Calculated properties

At the r2SCAN+SOC level, Fe6NiIr (P4/mmm) shows an Ir orbital moment for magnetization along the c axis of 0.101 μ_B and an orbital magnetic moment of iridium with spins along the a axis of 0.088 μ_B.
At the r2SCAN+SOC level, TiMnRuIr (F-43m) shows an orbital magnetic moment of ruthenium with spins along [110] of 0.001 μ_B and an orbital magnetic moment of iridium with spins along [110] of 0.018 μ_B.
According to r2SCAN+rVV10 with HSE06 band edges, a S antisite on the O site in Bi2OS2 (P4/nmm) (in the growth that favours it most) (remark: further charges may be stable) has a defect formation energy at the valence band maximum (q = 0) of 1.42 eV.
At the r2SCAN+SOC level, Ba2Zn2Sb2O (P6_3/mmc) (remark: The undoped crystal's own electrons and holes change the coefficient by 10 μV/K or more up to 10¹⁹ per cm³ at 900 K, and the second set's often at heavier doping and lower temperature too. Those values hang on the gap, and on giving electrons and holes the same relaxation time. r2SCAN usually makes a gap too narrow. HSE06 gives these bands a gap of 0.85 eV) shows an intrinsic thermopower at 300 K with a scattering rate proportional to the density of states of 945 μV K⁻¹.